First-principles data

r2SCAN run on InGaZnO4 in a low-density amorphous state at 4.75 g/cm³, Ga atom (bonded to 4 O; 3.37 Å from the defect) at an O vacancy holding two H (charge +2; as one H on metal and a hydroxyl; the missing O was bonded to 2 In, 1 Ga and 1 Zn; nearest metals Ga at 1.9 Å, In at 2.2 Å, In at 2.6 Å, Zn at 2.6 Å and Zn at 3.5 Å) (remark: not checked against measurements; a learned potential made the glass; without the cell's charged background, about 0.2 eV higher per unit of positive charge; with the core hole its sign may differ) finished: initial-state Ga 1s binding energy relative to the average for gallium in the defect-free film = 0.14 eV, initial-state Ga 1s core-level shift (CLS) from the same atom's binding energy in the pristine structure = 0.18 eV